The (001) surface of rutile-type ZrO2 (P42/mnm) (4.9 Å film) was studied in PBEsol, where its mean distance to the nearest neighbour equals 2.002 Å, its distance between the film's outermost nuclei equals 3.096 Å and its shortest distance between two atoms equals 1.987 Å.
Within PBEsol, tetragonal AuNa₂(1 0 1) surface (I4/mcm) (4.4 Å thick film) is found to have a mean distance to the nearest neighbour of 2.874 Å, a distance between the film's outermost nuclei of 3.152 Å and a shortest distance between two atoms of 2.730 Å.
Within PBEsol, trigonal ordered Ta₀.₅Nb₀.₅N(101̄0) surface (P3̄m1) (5.0 Å thick film) is found to have a mean distance to the nearest neighbour of 2.103 Å, a distance between the film's outermost nuclei of 3.780 Å and a shortest distance between two atoms of 2.065 Å.
rhombohedral PbSiGe₂(112̄0) surface (R3m) (4.2 Å thick film) was studied in PBEsol, where its mean distance to the nearest neighbour equals 2.471 Å, its distance between the film's outermost nuclei equals 3.074 Å and its shortest distance between two atoms equals 2.379 Å.
The (11-20) surface of CoPd (R-3m) (9.4 Å film) was studied in PBE, where its mean distance to the nearest neighbour equals 2.519 Å, its distance between the film's outermost nuclei equals 8.146 Å and its shortest distance between two atoms equals 2.361 Å.
Within PBEsol, corundum vanadium(III) oxide(0001) surface (R3̄c) (9.5 Å thick film) is found to have a mean distance to the nearest neighbour of 1.875 Å, a distance between the film's outermost nuclei of 8.267 Å and a shortest distance between two atoms of 1.764 Å.
tetragonal SnPbTe₂(1 1 0) surface (P4/mmm) (13.0 Å thick film) was studied in PBE, where its mean distance to the nearest neighbour equals 3.076 Å, its distance between the film's outermost nuclei equals 9.961 Å and its shortest distance between two atoms equals 3.018 Å.
Within PBEsol, the (11-20) surface of delafossite AgAlO2 (R-3m) (4.3 Å film) is found to have a mean distance to the nearest neighbour of 1.867 Å, a distance between the film's outermost nuclei of 2.971 Å and a shortest distance between two atoms of 1.760 Å.
AlB2-type yttrium diboride(112̄0) surface (8.2 Å thick film) was studied in r2SCAN, where its mean distance to the nearest neighbour equals 2.048 Å, its distance between the film's outermost nuclei equals 6.872 Å and its shortest distance between two atoms equals 1.629 Å.
A freestanding sheet of trigonal vanadium disulfide (P3̄m1) (1 layer thick) was studied in PBE+D3(BJ), where its mean distance to the nearest neighbour equals 2.338 Å, its height between the outermost atoms equals 2.955 Å and its lattice constant a equals 3.138 Å.
Within PBE, orthorhombic ordered W₀.₅Mo₀.₅(0 1 0) surface (Cmmm) (11.2 Å thick film) is found to have a mean distance to the nearest neighbour of 2.689 Å, a distance between the film's outermost nuclei of 8.825 Å and a shortest distance between two atoms of 2.675 Å.
Within rev-vdW-DF2, a freestanding sheet of tetragonal SnCuS₂ (P4mm) (layer count 3) is found to have a mean distance to the nearest neighbour of 2.428 Å, a height between the outermost atoms of 9.235 Å and a mean spacing of the layers of 3.792 Å.
trigonal AlYN₂(112̄0) surface (P3m1) (5.2 Å thick film) was studied in PBEsol, where its mean distance to the nearest neighbour equals 1.934 Å, its distance between the film's outermost nuclei equals 3.775 Å and its shortest distance between two atoms equals 1.817 Å.
tetragonal ZnRu₂Si(1 1 0) surface (P4/mmm) (4.1 Å thick film) was studied in PBEsol, where its mean distance to the nearest neighbour equals 2.483 Å, its distance between the film's outermost nuclei equals 2.217 Å and its shortest distance between two atoms equals 2.434 Å.
Within PBEsol, rutile vanadium dioxide(1 0 0) surface (9.1 Å thick film) is found to have a mean distance to the nearest neighbour of 1.831 Å, a distance between the film's outermost nuclei of 8.783 Å and a shortest distance between two atoms of 1.746 Å.
Within PBE, monoclinic Au₄ZrLu(1 0 0) surface (C2/m) (4.4 Å thick film) is found to have a mean distance to the nearest neighbour of 2.922 Å, a distance between the film's outermost nuclei of 2.992 Å and a shortest distance between two atoms of 2.894 Å.
A sheet of ScInSe3 (P3m1) (3 layers) was studied in PBE+D3(BJ), where its mean distance to the nearest neighbour equals 2.592 Å, its height between the outermost atoms equals 25.99 Å and its mean spacing of the layers equals 9.646 Å.
tetragonal Nb₂Ti₃N₅(1 1 0) surface (I4/mmm) (8.6 Å thick film) was studied in PBEsol, where its mean distance to the nearest neighbour equals 2.065 Å, its distance between the film's outermost nuclei equals 6.930 Å and its shortest distance between two atoms equals 1.955 Å.
Within PBE, tetragonal ScYN₂(1 1 0) surface (P4/mmm) (11.8 Å thick film) is found to have a mean distance to the nearest neighbour of 2.282 Å, a distance between the film's outermost nuclei of 9.544 Å and a shortest distance between two atoms of 2.164 Å.
Within PBE+D3(BJ), a freestanding sheet of monoclinic TaHfSe₄ (P2/m) (layer count 2) is found to have a mean distance to the nearest neighbour of 2.615 Å, a height between the outermost atoms of 9.389 Å and a mean spacing of the layers of 6.106 Å.
Within r2SCAN, the (001) surface of rock-salt BaSe (Fm-3m) (10.0 Å film) is found to have a mean distance to the nearest neighbour of 3.276 Å, a distance between the film's outermost nuclei of 6.590 Å and a shortest distance between two atoms of 3.257 Å.
A sheet of PbBr2 (Cmce) (4 layers) was studied in rev-vdW-DF2, where its mean distance to the nearest neighbour equals 3.056 Å, its height between the outermost atoms equals 22.83 Å and its mean spacing of the layers equals 6.479 Å.
Within PBEsol, rhombohedral iron(III) oxide(0001) surface (R3̄c) (8.8 Å thick film) is found to have a mean distance to the nearest neighbour of 1.839 Å, a distance between the film's outermost nuclei of 7.523 Å and a shortest distance between two atoms of 1.804 Å.
The (11-20) surface of CuPt-ordered GaAlAs2 (R3m) (6.1 Å film) was studied in PBE, where its mean distance to the nearest neighbour equals 2.475 Å, its distance between the film's outermost nuclei equals 4.554 Å and its shortest distance between two atoms equals 2.457 Å.
tetragonal ordered Sn₀.₅Si₀.₅O₂(1 0 0) surface (P4̄2₁m) (8.9 Å thick film) was studied in LDA, where its mean distance to the nearest neighbour equals 1.789 Å, its distance between the film's outermost nuclei equals 8.695 Å and its shortest distance between two atoms equals 1.675 Å.
L12 Fe₃Ge(1 1 1) surface (4.1 Å thick film) was studied in PBEsol, where its mean distance to the nearest neighbour equals 2.438 Å, its distance between the film's outermost nuclei equals 2.535 Å and its shortest distance between two atoms equals 2.399 Å.
Within PBEsol, CsCl-type ZnTi(1 1 0) surface (8.8 Å thick film) is found to have a mean distance to the nearest neighbour of 2.691 Å, a distance between the film's outermost nuclei of 7.075 Å and a shortest distance between two atoms of 2.671 Å.
A freestanding sheet of rhombohedral Sb₂SeTe₂ (R3m) (layer count 2) was studied in PBE+D3(BJ), where its mean distance to the nearest neighbour equals 2.951 Å, its height between the outermost atoms equals 17.05 Å and its mean spacing of the layers equals 9.790 Å.
A freestanding sheet of monoclinic NiP₂SnSe₆ (C2) (layer count 2) was studied in rev-vdW-DF2, where its mean distance to the nearest neighbour equals 2.347 Å, its height between the outermost atoms equals 10.05 Å and its mean spacing of the layers equals 6.620 Å.
Within PBEsol, trigonal ordered ZnS₀.₅Se₀.₅(112̄0) surface (P3m1) (3.9 Å thick film) is found to have a mean distance to the nearest neighbour of 2.274 Å, a distance between the film's outermost nuclei of 2.479 Å and a shortest distance between two atoms of 2.239 Å.
Within PBE, trigonal VSc₂N₃(101̄0) surface (P3̄m1) (8.0 Å thick film) is found to have a mean distance to the nearest neighbour of 2.043 Å, a distance between the film's outermost nuclei of 6.851 Å and a shortest distance between two atoms of 1.856 Å.
Within PBEsol, tetragonal Au₂Ti(1 0 0) surface (I4/mmm) (6.8 Å thick film) is found to have a mean distance to the nearest neighbour of 2.691 Å, a distance between the film's outermost nuclei of 5.005 Å and a shortest distance between two atoms of 2.682 Å.